Simulation summary

| compound | space group | system | functional | result |
|---|---|---|---|---|
| LaZn3As3 | P63/mmc | - | r2SCAN + SOC | r2SCAN+SOC band gap 0.28 eV |
| Sb5Se | Imm2 | - | r2SCAN+rVV10 | Drude plasma energy ħΩ_p 5.75 eV; RMS Fermi velocity 9.26 ×10⁵ m/s; λ × ρ_0 14.6 ×10⁻¹⁶ Ω m²; min. plasma freq. 2.58 eV; ω_p,max 6.97 eV; ρ × λ (best axis) 10.1 ×10⁻¹⁶ Ω m² |
| YHf2Ir2 | I4/mmm | 193Ir Mössbauer effect | r2SCAN | isomer shift (IS) at the Ir site relative to Ir metal 2.58 mm/s |
| Ba2(CN2)F2 | P-3m1 | - | r2SCAN | fluorine 2p occupation number per atom 5.8; VBM-referenced center of mass of the occupied F 2p partial DOS -3.71 eV |
| C13H13NO2S | P21 | - | r2SCAN+rVV10 shifted to the HSE06 gap | direct optical absorption onset E_onset at 1 μm⁻¹ 3.29 eV; calculated onset–gap separation (E_onset − E_gap) 0.00 eV; direct optical absorption onset E_onset at 10 μm⁻¹ 3.43 eV; direct absorption coefficient at 589 nm 0.00 per μm; limiting efficiency of a 0.5-micrometre-thick solar cell based on the direct absorption spectrum 2.3 % |
| RbAgPdF5 | Imma | - | r2SCAN | Weiss constant θ 16 K |
| C11H11FN2OS | P-1 | - | r2SCAN+rVV10 | energy spacing of the two uppermost valence bands 0.05 eV |
| ordered Ta0.5Nb0.5Au | Cmm2 | - | r2SCAN | stiffness matrix element C44 21.4 GPa; stiffness matrix element C55 65.0 GPa; stiffness matrix element C66 45.6 GPa |
| LiVO2Cl2 | P21 | - | r2SCAN | hole mass along the b-axis 0.66 mₑ; hole effective mass m_h* at 3° from [100] 1.9 mₑ; m_h at 3° to the (001) plane normal 26 mₑ |
| CsTlAsH | P3m1 | - | r2SCAN+rVV10 | mean Bader atomic volume of cesium 39.6 Å3; mean Bader atomic volume of thallium 39.5 Å3; mean Bader atomic volume of arsenic 35.0 Å3; mean Bader atomic volume of hydrogen 9.8 Å3 |
| Ta2Pd3Pt2 | C2/m | - | r2SCAN | mean imaginary dielectric constant ε₂ due to interband transitions at wavelengths of 800 to 2500 nm 24 |
| LaRuZnGa2 | P4/mmm | - | r2SCAN | wavelength of the reflectance dip 630 nm; minimum reflectance of the dip 41 % |
| LaY2Mg3 | P4/mmm | - | r2SCAN | mean Bader atomic volume of lanthanum 32.4 Å3; mean Bader atomic volume of yttrium 24.2 Å3; mean Bader atomic volume of magnesium 31.0 Å3 |
| HfZnGe | P4/nmm | - | r2SCAN | magnitude of the Zn quadrupole coupling constant 4.93 MHz; maximum zinc nuclear quadrupole resonance (NQR) frequency 1.48 MHz; V_zz at the Ge nucleus 8.57 ×10²¹ V/m²; asymmetry parameter η of the Ge EFG tensor 0.00; magnitude of the Ge quadrupole coupling constant 40.6 MHz; maximum germanium nuclear quadrupole resonance (NQR) frequency 6.77 MHz |
| Ba2Pd4AuGe3 | P-4m2 | - | r2SCAN | density of states at the Fermi level with spin-orbit coupling 0.50 per eV per atom |
| NbRh3Sn2 | Imma | - | r2SCAN | Drude plasma energy ħΩ_p 3.07 eV; RMS Fermi velocity 4.01 ×10⁵ m/s; λ × ρ_0 22.3 ×10⁻¹⁶ Ω m²; min. plasma freq. 1.79 eV; ω_p,max 3.80 eV; ρ × λ (best axis) 16.5 ×10⁻¹⁶ Ω m² |